Calculated properties

## α-quartz SiO2 (P3221), Sn dopant on a Si site adjacent to a Ga dopant on a Si site (Sn_Si–Ga_Si), global-minimum configuration found for each charge state
DD-r2SCAN results
remark: the pair may not be bound; not checked against measurements
relaxation volume (charge -1, Fermi level at the valence band top): 24.0 Å³
relaxation volume (charge -1, Fermi level at the conduction band bottom): 3.3 Å³
slope of the formation energy with tensile biaxial strain in the (001) plane (charge -1, Fermi level at the valence band top): -113 meV/%
slope of the formation energy with tensile strain under uniaxial stress along [100] (charge -1, Fermi level at the valence band top, minimum over orientations): -79 meV/%
slope of the formation energy with tensile strain under uniaxial stress along [100] (charge -1, Fermi level at the valence band top, maximum over orientations): -18 meV/%

## Ge dangling bond (backed by three Si) with added Cl near the interface of SiO2 on relaxed Si0.75Ge0.25(001), in the Si0.75Ge0.25, 0.6 Å away from interface 2
r²SCAN results
remark: one site in one model; shallow levels aren't counted; a lower structure may be missing
stable charge across the gap of Si0.75Ge0.25: 0.00 e

## V_O near the SiO2/polar-face 4H-SiC interface (model 3), 3.8 Å from interface 1 on the amorphous SiO2 side, Si-face (0001) 4H-SiC/SiO2 interface, bonded to 2 Si atoms
HSE results
remark: one site in one model; includes a wider rearrangement of the stack; its rebonding leaves an atom further out short of a bond; not converged with the cell's size; this method missed its lab check; includes rebonding
mass-weighted displacement ΔQ between the charge states (+2/0): 19.5 amu^½ Å

## amorphous indium gallium oxide with an atomic In:Ga ratio of 2:1, Ga atom (bonded to 4 O; to 5 O without the defect; 2.22 Å from the defect) at an O vacancy (charge 0; the missing O was bonded to 2 In and 2 Ga; nearest metals Ga at 1.6 Å, In at 2.1 Å, Ga at 2.2 Å, In at 2.4 Å and Ga at 3.4 Å)
HSE06 on r2SCAN geometries results
remark: such values missed their lab check; a learned potential made the glass; the structure isn't a minimum in HSE06
quadrupole coupling C_Q of ⁷¹Ga: 36.8 MHz

## borosilicate glass with 4 B per 15 Si and one extra Ag atom, charge state q = +1, electron chemical potential at midgap, average over the cells' most stable sites
r2SCAN+rVV10 on r2SCAN geometries results
remark: not checked against measurements; the glass is a bond-switching model
solution energy (against bulk Ag): 1.79 eV
solution energy (against a free Ag atom): -1.38 eV

## single Si vacancy in the near-interface region of Si3N4 on (001)-oriented Si, 1.2 Å into the Si from interface 1, at a site bonded to 2 N + 2 Si
HSE results
remark: one site in one model; shallow levels aren't counted; the defect moves or rebonds away from this site; includes a wider rearrangement of the stack; its rebonding leaves an atom further out short of a bond
stable charge with the Fermi level at the VBM of Si: 0.00 e
stable charge with the Fermi level at the CBM of Si: -1 e

## rhombohedral LaAlO3 (R-3c), H interstitial defect adjacent to a F dopant on an O site (H_i–F_O), charge state 0
r²SCAN results
Bader charge of Al (one atom 1.9 Å from the defect's centre): 2.50 e
Bader charge of Al (one atom 2.2 Å from the defect's centre): 2.52 e
Bader charge of La (one atom 2.5 Å from the defect's centre): 2.10 e
Bader charge of O (one atom 2.5 Å from the defect's centre): -1.56 e
Bader charge of O (mean over 2 atoms 2.6 Å from the defect's centre): -1.56 e
Bader charge of La (one atom 2.6 Å from the defect's centre): 2.10 e

## unsupported single-layer h-BN containing one N monovacancy (V_N) with a single H atom on it, penetration transition state, optimized defect has two distinct faces, one denoted upper
r2SCAN+rVV10 results
harmonic wavenumber of the guest with the sheet held still (highest mode): 3131 cm-1
harmonic wavenumber of the guest with the sheet held still (2nd highest mode): 1285 cm-1
harmonic wavenumber of the guest with the sheet held still (3rd highest mode, negative if imaginary): -496 cm-1

## CuAu-ordered GaAlAs2 (P-4m2), Si interstitial defect (Si_i), chemically ordered alloy
DD-RSH-CAM results
remark: a lower state may be missing; a charge may not be stable; this method missed its lab check
transition level above valence band (0/-2): 1.83 eV
transition level below conduction band (0/-2): 0.18 eV

## SnSSe (S-Sn-Se from the bottom) on ZrSe2 bilayer midway between AbC AcB and AbC BaC stacking, stacking order: bottom → top, anions: uppercase, in-plane lattices: strained to match
DFT-LDA results
remark: not checked against measurements; rough, as the gap is nearly or fully closed
energy relative to AbC AcB stacking: 26.23 meV per unit cell
interlayer spacing between the facing atomic planes: 2.931 Å
electrostatic potential step (vacuum above minus below): 220.4 mV

## amorphous indium gallium oxide with an atomic In:Ga ratio of 1:2, O atom (bonded to 2 In and 1 Ga; 3.96 Å from the defect) at an O vacancy (charge +2; the missing O was bonded to 2 In and 1 Ga; nearest metals In at 1.6 Å, Ga at 2.6 Å, In at 2.6 Å, Ga at 3.1 Å and Ga at 3.6 Å)
r²SCAN results
remark: such values missed their lab check; a learned potential made the glass; includes a lasting rearrangement of the glass
quadrupole coupling C_Q of ¹⁷O: 4.24 MHz
field-gradient asymmetry η: 0.37

## monoclinic HfO2 (P21/c), C on O's site next to a vacancy of O, on the O site with 4 Hf neighbours at a mean 2.20 Å and the O site with 3 Hf neighbours at a mean 2.08 Å, net spin 0 μB at charge +2 and 1 μB at charge +1, in a metastable form at charge +2
HSE results
remark: one charge is never the lowest (negative U)
mass-weighted displacement ΔQ between the charge states (+2/+1): 5.86 amu^½ Å
largest displacement of an atom between the charge states (+2/+1): 0.66 Å

## zinc-blende AlAs, missing Al atom adjacent to a Te dopant on an As site (v_Al–Te_As), charge -2, atom: Al with 3 As at 2.45 Å and 1 Te at 2.63 Å, 2.6 Å from the defect
PBEsol ΔSCF on r2SCAN geometries results
remark: such values missed their lab check, which had only other elements; one k-point can split like atoms by about 0.3 eV
core-level Al 2p binding-energy shift (relative to the perfect crystal): -0.41 eV

## amorphous indium gallium oxide with an atomic In:Ga ratio of 1:1, In atom (bonded to 6 O at 2.12 to 2.32 Å), defect-free, melt-quenched sample 8
r²SCAN results
remark: such values missed their lab check, which had only other elements; a learned potential made the glass
quadrupole coupling C_Q of ¹¹⁵In: 189 MHz
field-gradient asymmetry η: 0.51

## hydroxylated α-Al2O3(0001), with 15.3 bridging OH per nm², band of the symmetric C-H stretch of CH3 bonded to Si (2 modes per cell) at the reacting site after the step O-H* + O-SiMe2(NMe2)* → (O)2SiMe2* + HNMe2 (earlier: SiMe2(NMe2)2 binds at O-H and loses NMe2 as HNMe2), 1.4 nm² cell
GGA-PBEsol results
remark: not checked against measurements; the product may have lower forms
infrared intensity (per cell, field normal to the surface): 14 km/mol

## F on O's site in amorphous In-Ga-Zn oxide (In:Ga:Zn = 2:3:1), at an O site originally bonded to Ga at 1.95 Å, Ga at 2.12 Å, In at 2.13 Å, In at 2.30 Å
r²SCAN results
remark: a learned potential made the glass; not checked against measurements; one site in one model
Fermi level, counted upwards from the conduction band minimum, at which the ion takes two electrons and parts into a neutral O vacancy and a distant ion (charge +1): 0.85 eV